Calculated properties

The initial uptake of MoCl5 after the inhibitor 3-hexyne (100 Pa; a layer with a one-molecule gap in each cell wherever it stays) on bare Mo(110) versus β-Si3N4(0001) with 6.0 OH and 6.0 NH per nm² (precursor at 10 Pa) was studied in transition-state theory on rev-vdW-DF2//r2SCAN+rVV10 (no better than guessing on published processes) (remark: this method missed its lab check on sticking probabilities; first steps on ideal surfaces, not a film's selectivity; the slab has a lower form; this approach missed its lab check on selectivity; uptake on Mo(110) may be too high; uptake on hydroxylated Si3N4 may be too high), where its base-10 logarithm of the Mo(110)-to-hydroxylated-Si3N4 uptake rate ratio at 250 °C equals 6.5, its base-10 logarithm of the Mo(110)-to-hydroxylated-Si3N4 uptake rate ratio at 400 °C equals 6.0 and its base-10 logarithm of the Mo(110)-to-hydroxylated-Si3N4 uptake rate ratio at 550 °C equals 5.7.